| crystal | system | method | remark | NQCC C_Q for Ga-71 [MHz] |
|---|---|---|---|---|
| a-InGaO (In:Ga = 1:2) | Ga atom (bonded to 4 O at 1.83 to 1.87 Å) (the higher in coupling of 2 such), defect-free, quenched sample 7 | r2SCAN with semicore states | such values missed their lab check; a learned potential made the glass | 13.0 |